DFT results

LaIrCoSi2 in I-4m2, neutral Co vacancy, 25-atom cell; DFT-PBEsol; density of states within about 0.4 eV of the Fermi level 0.539 states/eV per atom
TaNbV₂N₄ in P6̄m2, no. 187, substitutional fluorine on the nitrogen site (next to 3 Ta and 3 V), 1 in 16; DFT-PBEsol; density of states within about 0.4 eV of the Fermi level 0.409 states/eV per atom; spin polarisation near the Fermi level 9.99 %; net spin moment of the cell 1.251 μB; largest spin moment on one atom 0.383 μB